LDA gives the (10$\bar{1}$0) face of intermetallic MnAl$_{5}$ in P$\bar{6}$2m, #189 (8.1-Å-thick slab) a work function φ of 3.90 eV.
HSE06 predicts that the (110) surface of Pd8Sn in I4/mmm (11.7 Å film) (remark: doubtful) has a work function φ of 4.90 eV.
PBEsol gives a (110)-cut slab of intermetallic Ti$_{3}$Sn (approximately 10 Å thick, with Si on the outermost Sn sites) a work function φ of 4.52 eV.
r2SCAN predicts that the (11$\bar{2}$0) face of intermetallic Hf$_{2}$PdNi$_{3}$Al$_{2}$ in P3m1, #156 (4.1-Å-thick slab) has a work function φ of 4.40 eV.
PBEsol gives the (11$\bar{2}$0) face of intermetallic NiCu$_{4}$Al$_{2}$ in R3m, #160 (4.0-Å-thick slab) a work function φ of 4.55 eV.
PBEsol predicts that the (100) face of barium rhodium palladium antimonide (BaRhPdSb$_{2}$) in P4/nmm, #129 (4.7-Å-thick slab) has a work function φ of 3.38 eV.
vdW-DF3-opt2 predicts that the (0001) face of intermetallic IrRh$_{3}$Cu$_{3}$ in P6$_{3}$/m, #176 (4.3-Å-thick slab) has a work function φ of 5.35 eV.
vdW-DF-cx predicts that the (001) surface of Ca3InGa in Cmcm (5.3 Å film) has a work function φ of 2.30 eV.
r2SCAN predicts that the (11-20) surface of Ru3Ir3Co in R3m (5.3 Å film) (remark: doubtful) has a work function φ of 4.76 eV.
LDA gives the (110) face of intermetallic Nb$_{2}$WMo in Fm$\bar{3}$m, #225 (9.0-Å-thick slab) a work function φ of 4.35 eV.
PBEsol gives the (10-10) surface of RhCo in P-3m1 (6.8 Å film) a work function φ of 4.84 eV.
HSE06 predicts that the (010) face of intermetallic TiPt$_{2}$ in Immm, #71 (11.3-Å-thick slab) has a work function φ of 4.59 eV.